In2GaAlSb3As (space group P1) was studied in AM05 (remark: doubtful: it includes the strain energy of another functional's geometry), where its ΔH_mix relative to In3AlSb3As (Cm) and Ga3AlSb3As (Cm) equals 2.073 meV/atom.